| Crystal | Space group | Theory | Energy of formation [eV/atom] |
|---|---|---|---|
| AgCd2GaSe2S2 | Pm | r2SCAN+rVV10 | -0.56 |
| FeSrSbO₅ | C2/c, no. 15 | r2SCAN+U | -2.18 |
| Fr₃LuP₂O₈ | P-3m1, no. 164 | r2SCAN meta-GGA | -2.72 |
| SnPt₄Y₂Ge₃ | P-4m2, no. 115 | r2SCAN meta-GGA | -0.90 |
| RuMnBaO₆ | P312, no. 149 | r2SCAN+U | -1.88 |
| Pa₂Ba₃O₅N₂ | I4/mmm, no. 139 | r2SCAN meta-GGA | -2.89 |
| Mn₃MoB₄ | Pm, no. 6 | r2SCAN meta-GGA | -0.46 |
| Ni₂FeY | R-3m, no. 166 | r2SCAN meta-GGA | -0.26 |
| Pt₇Ni₅ | Pmmm, no. 47 | r2SCAN meta-GGA | -0.05 |
| NiFe₂Si | P4/mmm, no. 123 | r2SCAN meta-GGA | -0.27 |
| MnMgP | P4/nmm, no. 129 | r2SCAN meta-GGA | -0.57 |
| PdCuCl₄ | P-1, no. 2 | r2SCAN+rVV10 | -0.74 |